CaLuRu$_{2}$B$_{4}$ [P2$_{1}$/m, no. 11] / DFT-r2SCAN / contribution of boron p states to the DOS at the Fermi energy: 0.161 per eV per atom of any kind
LiAl$_{2}$B$_{2}$ [R$\bar{3}$m, no. 166] / DFT-r2SCAN / contribution of boron p states to the DOS at the Fermi energy: 0.091 per eV per atom of any kind